{"compound": "C15H18O4S", "space_group": "P-1", "method": "r²SCAN+rVV10 shifted to the HSE06 gap", "index of refraction at 589 nm for light polarized almost perpendicular to the ac-plane": 1.65, "index of refraction at 589 nm for light polarized 8° from the c-axis": 1.76, "RI at 589 nm (vibration direction 9° from a)": 1.80}